* AuFeSb6 (No. 12): r2SCAN+rVV10 mean Bader charge on iron atoms -0.07 e, mean Bader charge on gold atoms -0.68 e, mean Bader charge on antimony atoms 0.13 e